CHGNet 0.3.0 (machine-learned potential) predicts that Zr2Ti2CN3 [R3m] (+1.2% uniaxial strain along [0001]) has an energy relative to the unstrained cell of 0.771 meV/atom and a uniaxial stress, positive in tension of 1.876 GPa.
r²SCAN gives barium zinc oxide [P3_121] (uniaxially strained by +2% along [0001]) (remark: doubtful: differences from other cells or methods may come from unequal k-meshes, smearings or other settings) an energy relative to the unstrained cell of 1.849 meV/atom.
PET-MAD-S 1.6 (machine-learned potential) gives Fr2ZnCdAs2 [P-6m2] (biaxially strained by +0.5% in the (0001) plane) an energy relative to the unstrained cell of 0.471 meV/atom and a mean in-plane stress, positive in tension of 0.437 GPa.
r²SCAN predicts that a two-dimensional (2D) nanosheet of Sn2SeTe (in-plane strain: +1.2%, biaxial) has an energy relative to the unstrained cell of 1.997 meV/atom and a mean in-plane stress, positive in tension of 1.037 N/m.
GGA-PBEsol predicts that Sr3SiO [Pnma] (+1.5% shear, axes [100] and [010]) has an energy relative to the unstrained cell of 0.657 meV/atom and a shear stress of 0.560 GPa.
HSE predicts that In2Ga3P5 [Cm] (-1.2% uniaxial strain along [010]) has an energy relative to the unstrained cell of 1.289 meV/atom and a uniaxial stress, positive in tension of -1.516 GPa.
GAM gives Hg3SSe2 [P3m1] (uniaxially strained by -2% along [0001]) an energy relative to the unstrained cell of 2.303 meV/atom and a uniaxial stress, positive in tension of -1.048 GPa.
rev-vdW-DF2 predicts that tin oxalate [C2/c] (-1.5% biaxial strain in (001), no Poisson relaxation) has an energy relative to the unstrained cell of 1.696 meV/atom and a mean in-plane stress, positive in tension of -0.967 GPa.
MACE-MPA-0 (machine-learned potential) predicts that LuNi4Ga2Al [R-3m] (+1% biaxial strain in (10-10), no Poisson relaxation) has an energy relative to the unstrained cell of 1.902 meV/atom and a mean in-plane stress, positive in tension of 2.141 GPa.
r2SCAN+D3(BJ) predicts that Hf2PtSe3Te3 [Cm] (ε = +1.6% along [100], all other strain components zero) has an energy relative to the unstrained cell of 0.637 meV/atom and a uniaxial stress, positive in tension of 0.505 GPa.
CHGNet 0.3.0 (machine-learned potential) predicts that Ga2Al8P4Sb5As [C2] (biaxially strained by -1% in the (001) plane) has an energy relative to the unstrained cell of 0.561 meV/atom and a mean in-plane stress, positive in tension of -0.350 GPa.
GGA-PBEsol gives MoRh3Al2 [P4/mmm] (ε = +1.5% along [001], all other strain components zero) an energy relative to the unstrained cell of 3.392 meV/atom and a uniaxial stress, positive in tension of 4.907 GPa.
PET-OMat-S (machine-learned potential) predicts that D019 WCo3 (biaxially strained by -1.2% in the (0001) plane) has an energy relative to the unstrained cell of 5.816 meV/atom and a mean in-plane stress, positive in tension of -6.931 GPa.
r²SCAN predicts that ZrNbW4Cr2N4 [I4mm] (uniaxially strained by +2.4% along [001]) (remark: doubtful) has an energy relative to the unstrained cell of 8.283 meV/atom.
GGA-PBEsol predicts that Hg3BiI3 [Pm] (ε = -4.5% along [010], all other strain components zero) has an energy relative to the unstrained cell of 7.941 meV/atom and a uniaxial stress, positive in tension of -1.448 GPa.
r²SCAN gives W3MoCu2Al10 [P4/mmm] (biaxially strained by -0.5% in the (001) plane) an energy relative to the unstrained cell of 0.950 meV/atom and a mean in-plane stress, positive in tension of -2.021 GPa.
GGA-PBEsol gives BST 50/50 [P4/mmm] (biaxially strained by +0.8% in the (001) plane) an energy relative to the unstrained cell of 1.600 meV/atom and a mean in-plane stress, positive in tension of 2.855 GPa.
MACE-MPA-0 (machine-learned potential) predicts that Nb7Sn [I4/mmm] (biaxially strained by -1.2% in the (110) plane) has an energy relative to the unstrained cell of 3.768 meV/atom and a mean in-plane stress, positive in tension of -2.733 GPa.
MACE-MPA-0 (machine-learned potential) predicts that LaCuGe [P-6m2] (biaxially strained by +0.75% in the (0001) plane) has an energy relative to the unstrained cell of 0.859 meV/atom and a mean in-plane stress, positive in tension of 0.818 GPa.
PET-OMat-S (machine-learned potential) gives RhPt3 [Pm-3m] (biaxially strained by -1.2% in the (001) plane) an energy relative to the unstrained cell of 2.880 meV/atom and a mean in-plane stress, positive in tension of -2.714 GPa.
GGA-PBEsol gives K3TeO3F3 [R3] (biaxially strained by +1.5% in the (0001) plane) an energy relative to the unstrained cell of 1.269 meV/atom and a mean in-plane stress, positive in tension of 0.944 GPa.
OFR2 gives tetragonal TiIr (uniaxially strained by -0.8% along [001]) (remark: doubtful) an energy relative to the unstrained cell of 0.973 meV/atom.
Stillinger-Weber (force field) gives Hg2Zn5S5Se2 [R3m] (biaxially strained by +0.8% in the (0001) plane) an energy relative to the unstrained cell of 1.127 meV/atom and a mean in-plane stress, positive in tension of 1.023 GPa.
PET-OMAD-S (machine-learned potential) predicts that lead zirconium oxide [P2_1/m] (uniaxially strained by -2.4% along [010]) has an energy relative to the unstrained cell of 3.527 meV/atom and a uniaxial stress, positive in tension of -3.542 GPa.